According to r2SCAN ΔSCF on r2SCAN+rVV10 geometries, a surface Ga atom (bonded to 3 N, and to O of the adsorbate; 0.1 Å below the adsorbate-free surface's top heavy atom) beside intact adsorbed MeOH on pristine GaN (101̄0) facet (coverage 1.01 per nm²) (remark: its lab check passed, but had no case like this; at best metastable, as a reacted form is lower) has a core-level Ga 2p3/2 binding-energy shift (relative to the substrate's own line) of 0.51 eV, an initial-state part of the Ga 2p3/2 shift (relative to the substrate's own line) of 0.29 eV and a final-state (screening) part of the Ga 2p3/2 shift (relative to the substrate's own line) of 0.22 eV.
According to HSE06 ΔSCF on r2SCAN+rVV10 geometries, a surface Ga atom (bonded to 3 As, and to N of the adsorbate; 0.5 Å below the adsorbate-free surface's top heavy atom) beside intact adsorbed pyridine on bare In0.5Ga0.5As(110) (coverage 0.69 per nm²) (remark: its lab check passed, but had no case like this; the alloy is an ordered stand-in) has a core-level Ga 2p3/2 binding-energy shift (relative to the substrate's own line) of 0.06 eV.